Computed values

1. trigonal NiTe2 (P-3m1), on the lattice of PdTe2: PBEsol average nearest-neighbour interatomic distance 2.637 Å, average nearest-neighbor distance at the 6-coordinate Ni site 2.637 Å
2. monoclinic ordered Sn0.5Si0.5O2 (P21), on the lattice of GeSiO4: PBE average nearest-neighbour interatomic distance 1.743 Å, average nearest-neighbor distance at the 4-coordinate Sn site 1.966 Å
3. BiInTe3, freestanding sheet: PBEsol average nearest-neighbour interatomic distance 2.986 Å, thickness excluding van der Waals radii 7.193 Å, a-axis length 4.282 Å, mean distance between the Te site and its first-shell neighbors 3.063 Å
4. PbS, freestanding sheet, on the lattice of PbSe: PBEsol average nearest-neighbour interatomic distance 2.632 Å, thickness excluding van der Waals radii 2.702 Å, average nearest-neighbor distance at the 5-coordinate S site 2.971 Å